DFT results

Rb2Cu2SeS (Amm2)
functional: r²SCAN+rVV10
Vzz(Cu): -8.91 ×10²¹ V/m²
ηQ(Cu): 0.09
size of the Cu NMR quadrupolar coupling CQ: 47.4 MHz
Cu NQR frequency ν_NQR (highest line): 23.7 MHz
Vzz(Se): 11.6 ×10²¹ V/m²
ηQ(Se): 1